Computed values

formula  symmetry  system  method  remark  smallest-magnitude principal Se-77 HFCC [MHz]  principal Se-77 HFCC of intermediate magnitude [MHz]  largest-magnitude principal value of the ⁷⁷Se hyperfine tensor [MHz]
diamond cubic Si  Fd-3m  Se on Si's site next to Te on Si's site, charge +1, spin 1/2, about C3v symmetry, nucleus: Se with 3 Si at 2.41 to 2.42 Å, part of the defect, 2.41 Å from the atom with the most spin  HSE06  probably depends on the cell's size; sensitive to the k-mesh; the isotropic part lacks core polarization; in a test radical the isotropic part was over 25% off the all-electron value  860  860  911